Within r2SCAN+rVV10, an O3≡Si• dangling bond near the SiO₂/Si(110) interface (4.3 Å into the amorphous SiO2 from interface 2, total charge 0, reaction: Si• + H2 → Si-H + H) (remark: one path at one site in one model; the same calculation in HSE06 missed its lab check) is found to have a transition-state energy relative to the isolated neutral dangling bond and gas-phase H₂ of 0.44 eV and a reaction energy from isolated reactants to isolated products of 0.40 eV.
Within LC-ωPBE, an N dangling bond (backed by three Ga) near the interface of Si3N4 on GaN(1-100) (1.0 Å into the GaN from interface 2, total charge 0, reaction: N• + H2 → N-H + H) (remark: one path at one site in one model; a doubtful saddle; no saddle lies above both ends; more than one step, with one saddle converged; not checked against measurements) is found to have a transition-state energy relative to the isolated neutral dangling bond and gas-phase H₂ of 1.09 eV.
Within RPBE, a threefold-coordinated Si atom (Si_3≡Si•) near the interface of HfO₂/SiO₂ on Si(001) (0.6 Å into the Si from interface 4, the lower (001) face of Si against SiO2, total charge 0, reaction: Si• + H2 → Si-H + H) (remark: one path at one site in one model; the released atom ends up bonded, not free; an end point may not be fully relaxed; more than one step, with one saddle converged; the same calculation in HSE06 missed its lab check) is found to have a transition-state energy relative to the isolated neutral dangling bond and gas-phase H₂ of 1.67 eV.
an undercoordinated N atom with a dangling bond and back bonds to two Ga and one Al near the interface between Al₂O₃ and (0001) Al₀.₂₅Ga₀.₇₅N (1.1 Å into the Al0.25Ga0.75N from interface 2, the N face, (000-1), of Al0.25Ga0.75N against Al2O3, total charge 0, reaction: N• + H2 → N-H + H) was studied in LC-ωPBE (remark: one path at one site in one model; a doubtful saddle; no saddle lies above both ends; not checked against measurements), where its transition-state energy relative to the isolated neutral dangling bond and gas-phase H₂ equals 0.85 eV.
Within LC-ωPBE, an unsaturated bond on a Si atom bonded to three C atoms, close to the interface of SiO₂ on 4H-SiC(1-100) (0.2 Å into the 4H-SiC from interface 1, total charge 0, reaction: Si• + H2 → Si-H + H) (remark: one path at one site in one model; a doubtful saddle; no saddle lies above both ends; the same calculation in HSE06 missed its lab check) is found to have a transition-state energy relative to the isolated neutral dangling bond and gas-phase H₂ of 0.94 eV.
an N dangling bond (backed by three Ga) near the interface of HfO2 on GaN(0001) (1.1 Å into the GaN from interface 2, the N face, (000-1), of GaN against HfO2, total charge 0, reaction: N• + H2 → N-H + H) was studied in r2SCAN+rVV10 (remark: one path at one site in one model; the released atom ends up bonded, not free; not checked against measurements), where its transition-state energy relative to the isolated neutral dangling bond and gas-phase H₂ equals 0.58 eV, its energy of the final state with respect to the neutral dangling bond plus free H₂ equals -0.38 eV and its reaction energy from isolated reactants to isolated products equals 0.08 eV.
Within r2SCAN+rVV10, an As DB (AsGaIn back-bonded) near Al₂O₃/In₀.₅Ga₀.₅As(001) with As termination (1.4 Å into the In0.5Ga0.5As from interface 2, the lower As-terminated (001) face of In0.5Ga0.5As against Al2O3, total charge 0, reaction: As• + H2 → As-H + H) (remark: one path at one site in one model; a route with other bond changes is lower; the released atom ends up bonded, not free; a doubtful saddle; no saddle lies above both ends; not checked against measurements) is found to have a transition-state energy relative to the isolated neutral dangling bond and gas-phase H₂ of 0.40 eV.
Within r2SCAN meta-GGA, a Ge dangling bond (backed by three Ge) near the interface of HfO2 on Ge(001) (0.7 Å into the Ge from interface 2, the lower (001) face of Ge against HfO2, total charge 0, reaction: Ge• + H2 → Ge-H + H) (remark: one path at one site in one model; the released atom ends up bonded, not free; an end point may not be fully relaxed; more than one step, with one saddle converged; not checked against measurements) is found to have a transition-state energy relative to the isolated neutral dangling bond and gas-phase H₂ of 1.32 eV.
a Ga dangling bond back-bonded to three N atoms near the interface of SiO₂ on the polar faces of GaN (0.7 Å into the GaN from interface 1, the Ga face, (0001), of GaN against SiO2, total charge 0, reaction: Ga• + H2 → Ga-H + H) was studied in HSE06 hybrid DFT (remark: one path at one site in one model; the released atom ends up bonded, not free; more than one step, with one saddle converged; not checked against measurements), where its transition-state energy relative to the isolated neutral dangling bond and gas-phase H₂ equals 1.27 eV.
Within RPBE, a Ge dangling bond (backed by three O) near the interface of nitrided GeO2 on Ge(001) (5.1 Å into the amorphous GeO2 from interface 1, total charge 0, reaction: Ge• + H2 → Ge-H + H) (remark: one path at one site in one model; a doubtful saddle; no saddle lies above both ends; not checked against measurements) is found to have a transition-state energy relative to the isolated neutral dangling bond and gas-phase H₂ of 1.56 eV.
an N(Si)2 dangling-bond defect near the interfaces of Si₃N₄ with the polar faces of Al₀.₂₅Ga₀.₇₅N (3.3 Å into the amorphous Si3N4 from interface 2, the N face, (000-1), of Al0.25Ga0.75N against Si3N4, total charge 0, reaction: N• + H2 → N-H + H) was studied in HISS (remark: one path at one site in one model; the released atom ends up bonded, not free; an end point may not be fully relaxed; more than one step, with one saddle converged; not checked against measurements), where its transition-state energy relative to the isolated neutral dangling bond and gas-phase H₂ equals 1.09 eV.
an N dangling bond with three Ga back bonds close to the interface of Al₂O₃ on (0001) GaN (1.0 Å into the GaN from interface 2, the N face, (000-1), of GaN against Al2O3, total charge 0, reaction: N• + H2 → N-H + H) was studied in r2SCAN meta-GGA (remark: one path at one site in one model; not checked against measurements), where its transition-state energy relative to the isolated neutral dangling bond and gas-phase H₂ equals 0.48 eV, its energy of the final state with respect to the neutral dangling bond plus free H₂ equals -0.01 eV and its reaction energy from isolated reactants to isolated products equals -0.08 eV.
Within RPBE, a Si dangling bond (backed by three O) near the interface of SiO2 on Si0.75Ge0.25(110) strained to Si (4.3 Å into the amorphous SiO2 from interface 2, total charge 0, reaction: Si• + H2 → Si-H + H) (remark: one path at one site in one model; no saddle lies above both ends; the same calculation in HSE06 missed its lab check) is found to have a transition-state energy relative to the isolated neutral dangling bond and gas-phase H₂ of 0.93 eV.
an N dangling bond (backed by two Si) near the interface of Si3N4 on Si(001) (3.1 Å into the amorphous Si3N4 from interface 1, total charge 0, reaction: N• + H2 → N-H + H) was studied in LC-ωPBE (remark: one path at one site in one model; not checked against measurements), where its transition-state energy relative to the isolated neutral dangling bond and gas-phase H₂ equals 0.62 eV and its reaction energy from isolated reactants to isolated products equals -0.39 eV.
Within r2SCAN+rVV10, an interfacial Ge dangling bond (Si₂Ge back-bonds) at SiO₂ on unstrained Si₀.₅Ge₀.₅(001) (0.5 Å into the Si0.5Ge0.5 from interface 2, total charge 0, reaction: Ge• + H2 → Ge-H + H) (remark: one path at one site in one model; the released atom ends up bonded, not free; more than one step, with one saddle converged; the same calculation in HSE06 missed its lab check) is found to have a transition-state energy relative to the isolated neutral dangling bond and gas-phase H₂ of 1.36 eV.
an N dangling bond (backed by two Si) near the interface of Si2N2O on Si(001) (4.6 Å into the amorphous Si2N2O from interface 1, total charge 0, reaction: N• + H2 → N-H + H) was studied in HISS (remark: one path at one site in one model; not checked against measurements), where its transition-state energy relative to the isolated neutral dangling bond and gas-phase H₂ equals 0.69 eV, its energy of the final state with respect to the neutral dangling bond plus free H₂ equals 0.06 eV and its reaction energy from isolated reactants to isolated products equals -0.17 eV.